Compound & Symmetry & Case & Theory & Remark & ²⁹Si Fermi contact term [MHz] & Axial spin-dipolar term b of the ²⁹Si A-tensor (A∥ = a$_{iso}$ + 2b) [MHz] \\
\hline
HfO2 & Pca21 & N on O's site next to Si on Hf's site, charge 0, spin 1/2, on the O site with 3 Hf at a mean 2.10 Å, about C1 symmetry, nucleus: Si with 4 O at 1.69 to 1.97 Å and 1 N at 1.83 Å, part of the defect, 1.83 Å from the atom with the most spin & PBEsol on HSE06 geometries & this charge is never the stable one; the electron may be partly the host's own; the isotropic part lacks core polarization & 38.9 & 0.83 \\
4H-silicon carbide & - & F–Si complex ($\mathrm{F_{C}}$–$\mathrm{Si_{C}}$), 4H polytype, charge 0, spin 1/2, on the quasi-cubic site of C and the quasi-cubic site of C, about C1 symmetry, nucleus: Si with 4 C at 1.85 to 1.90 Å, 2.97 Å from the atom with the most spin & HSE06 hybrid DFT & the isotropic part lacks core polarization & -24.5 & -1.06 \\
zinc-blende Si$_{0.5}$Ge$_{0.5}$ & - & Co substituting for Si ($\mathrm{Co_{Si}}$), an ordered alloy, charge -2, spin 3/2, about Td symmetry, nucleus: Si with 4 Ge at 2.39 to 2.41 Å, 3.92 Å from the atom with the most spin, mean of 12 alike & DD-PBE0 on HSE06 geometries & rough, as it's sensitive to the k-mesh; the isotropic part lacks core polarization & -6.32 & -0.75 \\
C & Fd-3m & S on C's site next to Si on C's site, charge -1, spin 1/2, about Cs symmetry, nucleus: Si with 3 C at 1.72 to 1.73 Å and 1 S at 1.93 Å, part of the defect, 2.73 Å from the atom with the most spin & r²SCAN on HSE06 geometries & the isotropic part lacks core polarization & -33.4 & -1.35 \\
diamond cubic silicon & Fd-3m & Au–Ge complex ($\mathrm{Au_{Si}}$–$\mathrm{Ge_{Si}}$), charge 0, spin 3/2, about C3v symmetry, nucleus: Si with 3 Si at 2.35 Å and 1 Ge at 2.38 Å, 3.96 Å from the atom with the most spin, mean of 3 alike & DD-PBE0 on HSE06 geometries & the ground state is unsure; the isotropic part lacks core polarization & -3.13 & -1.52 \\
zinc-blende indium(III) phosphide & - & Si–vacancy complex ($\mathrm{Si_{In}}$–$\mathrm{Vac_{P}}$), charge +1, spin 1/2, about Cs symmetry, nucleus: Si with 3 P at 2.28 Å, part of the defect and with the most spin & r²SCAN on HSE06 geometries & the isotropic part lacks core polarization & -535 & -52.1 \\
zinc-blende gallium(III) phosphide & - & O–Si complex ($\mathrm{O_{P}}$–$\mathrm{Si_{Ga}}$), charge +1, spin 1/2, about Cs symmetry, nucleus: Si with 1 O at 1.64 Å and 3 P at 2.27 to 2.34 Å, part of the defect, 3.9 Å from the atom with the most spin & PBEsol on HSE06 geometries & this charge is never the stable one; the isotropic part lacks core polarization & -15.6 & -2.59 \\
quartz (silicon dioxide) & P3$_{2}$21 & Cd substituting for Si ($\mathrm{Cd_{Si}}$), charge +1, spin 3/2, about C1 symmetry, nucleus: Si with 4 O at 1.59 to 1.67 Å, 4.01 Å from the atom with the most spin & PBEsol on HSE06 geometries & a lower, rearranged state exists; the isotropic part lacks core polarization & 11.1 & -0.35 \\
β-silicon nitride & P6$_{3}$/m & Hf–Hf complex ($\mathrm{Hf_{Si}}$–$\mathrm{Hf_{Si}}$), charge -1, spin 1/2, about C1 symmetry, nucleus: Si with 4 N at 1.67 to 1.76 Å, 2.99 Å from the atom with the most spin & HSE06 hybrid DFT & the isotropic part lacks core polarization & -11.3 & -0.40 \\
Si2N2O & Cmc21 & Co on Si's site, charge 0, spin 5/2, about C1 symmetry, nucleus: Si with 1 O at 1.62 Å and 3 N at 1.71 to 1.73 Å, 3.06 Å from the atom with the most spin & DD-PBE0 on HSE06 geometries & the isotropic part lacks core polarization & -1.32 & -0.58 \\
zircon-type hafnium orthosilicate & - & F–H complex ($\mathrm{F_{O}}$–$\mathrm{H_{i}}$), charge +1, spin 1/2, about C1 symmetry, nucleus: Si with 3 O at 1.60 to 1.61 Å and 1 F at 1.70 Å, 1.98 Å from the atom with the most spin & r²SCAN on HSE06 geometries & this charge is never the stable one; the isotropic part lacks core polarization & 21.6 & -3.38 \\
ZrSiO4 & I41/amd & La on Zr's site next to interstitial H, charge +2, spin 1, about C1 symmetry, nucleus: Si with 4 O at 1.60 to 1.64 Å, 1.64 Å from the atom with the most spin & PBEsol on HSE06 geometries & the defect's images may have set the spin's place; the isotropic part lacks core polarization & 10.2 & -0.20 \\